Simulation summary

Rh3In (Pm-3m), on the lattice of Pt3In / vdW-DF / DOS within ~0.2 eV of EF 1.465 states/eV per atom / average vF 2.541 10⁵ m/s
CdAl4P4Te (R3m, no. 160), uniaxially strained by -2% along [11-20] / SevenNet-0 (machine-learned potential) / mean atomic volume 22.8 A^3/atom